{"formula": "ordered KSe₀.₅S₀.₅", "sg": "No. 186", "case": "under biaxial strain of +3% in the (0001) plane", "xc": "GGA-PBEsol", "lowest optical phonon frequency at Γ (imaginary shown as negative) [cm⁻¹]": 39.79}
{"formula": "Ni₂MgCa₂", "sg": "No. 71", "xc": "r²SCAN", "lowest optical phonon frequency at Γ (imaginary shown as negative) [cm⁻¹]": 127.3}